Crystal, Case, Theory, Remark, Δn_s in the atomic sphere relative to the same atom without the defect
low-density non-crystalline InGaZnO4 (mass density 4.75 g/cm³), "Ga atom (with a share of the trapped electrons; neighbours O at 1.82, 1.88 and 1.90 Å; nearest metal Zn at 2.59 Å; 1.62 Å from the defect) at an O vacancy (charge 0; the missing O was bonded to 2 Ga and 1 Zn; nearest metals Zn at 1.3 Å, Ga at 1.6 Å, Ga at 1.7 Å, Ga at 3.5 Å and In at 3.8 Å)", DFT (r2SCAN), a learned potential made the glass, 0.05